Simulation summary

HfSeH2 (space group Pmn2_1) (uniaxial ε_[100] = +2%, ε⊥ = 0) was studied in LDA, where its DOS within ~0.2 eV of EF equals 0.008 states/eV per atom.
Within B3LYP, CdZnSeTe (space group P3m1) (-4.5% (0001) biaxial strain, out-of-plane dimension fixed) is found to have a calculated direct band gap of 1.274 eV, a strain-induced change in total energy of 43.28 meV atom⁻¹ and an average in-plane stress (tensile positive) of -5.359 GPa.
Cu2ZnPbSe4 (space group I-4) was studied in r²SCAN, where its DOS within ~0.2 eV of EF equals 0.268 states/eV per atom.
ordered Sn0.6Ge0.4S2 (space group P-3m1) (biaxial ε∥ = -2.4%, (0001) plane) was studied in rVV10, where its volume per atom equals 21.7 Å3/atom.